Simulation summary

formula & symmetry & system & functional & remark & result \\
\hline
Pd$_{2}$Co$_{3}$NiO$_{6}$ & #12 & - & GGA-PBE & - & density of electronic states g(E) within roughly 0.4 eV on either side of the Fermi level 0.417 states/eV per atom \\
KYF4 & R-3m & - & LDA & - & calculated electronic band gap 7.26 eV \\
SnGe$_{3}$(10$\bar{1}$0) slab & #164 & slab thickness 7.2 Å, H-passivated & r²SCAN & - & electron affinity 3.70 eV \\
GeSiCSn & #160 & v$_{\mathrm{Si}}^{×}$ center, vs. pure elements, 28 atoms/cell & GGA-PBE & - & defect formation energy 2.38 eV \\
AlInO$_{3}$ & #194 & - & PET-OMAD-S+D3(BJ) (machine-learned potential) & - & mean atomic volume 10.8 Å3/atom \\
alpha-Bi & - & Sb$_{\mathrm{Bi}}$ center, Sb doping level: 3.12% & LAK & - & density of electronic states g(E) within roughly 0.4 eV on either side of the Fermi level 0.159 states/eV per atom \\
CoAgSb$_{2}$(10$\bar{1}$0) slab & #164 & 13.9 Å thick layer & GGA-PBEsol & - & work function 4.56 eV \\
B2 ScRu(110) slab & #221 & 9.0 Å thick layer & LDA (VWN) & doubtful: it includes the strain energy of another functional's geometry & E$_{surf}$ 2.20 J m⁻² \\